Calculated properties

CaAsOF5 (P1, No. 1) / r²SCAN / bulk modulus: 19 GPa
Nb4O5N3 (Pmm2) / r²SCAN / net moment: 0.00 μB per atom
Sb2TeSe2 (P21/c, No. 14) / r²SCAN+rVV10 / density: 5.77 g/cm³ / energy above competing phases: 28 meV/atom / cohesive energy: 2.89 eV/atom
Cs2Hf4Ta2N9(001) surface (C2/m, No. 12) / r²SCAN+rVV10 / surface energy: 0.13 J/m²
RbAg2AsS4 (P3121) / r²SCAN+rVV10 / density: 4.27 g/cm³ / energy above competing phases: -8 meV/atom / cohesive energy: 3.28 eV/atom
Hf2TaW3 (R-3m, No. 166) / r²SCAN / bulk modulus: 216 GPa
PbMg38O39 (I4/m, No. 87) / the study of doping limits (r²SCAN, against HSE06's band edges) / p-type doping limit above the valence-band top: -0.77 eV / n-type doping limit below the conduction-band bottom: 4.25 eV
Hf4Ti11WO32 (P1), no spin / HSE06 / volume: 10.8 Å³ per atom
Gd2RuO6 (P-3, No. 147) / r²SCAN / largest atomic moment: 6.89 μB / magnetisation: 0.00 T / size of the spin polarisation at Fermi level: 1 % / lead of parallel spins over the best other order: -5 meV per magnetic atom
Cs2AgVTe4 (Fddd, No. 70) / r²SCAN / electronic permittivity by r2SCAN: 6.08
Nb2CS2 (Cmmm), (010) surface / r²SCAN / work function: 4.90 eV
Cs2PdSi5Se4S8 (I4/mcm, No. 140), P_S / the study of a defect (r²SCAN, against HSE06's band edges) / defect's formation energy in mid-gap, under the growth that favours it: 1.97 eV / peak energy of the acceptor's emission: 1.39 eV
Co5Zn2GaSi2 (P4mm, No. 99) / r²SCAN / bulk modulus: 195 GPa
Ca8Ge15OsO40 (Pm, No. 6) / r²SCANh (remark: the magnetic order is undecided) / largest atomic moment: 0.94 μB / magnetisation: 0.03 T
PtAlSi (F-43m) / r²SCAN / Young's modulus: 121 GPa
Li2Mo3S4 (P-1, No. 2) / r²SCAN / volume: 16.6 Å³ per atom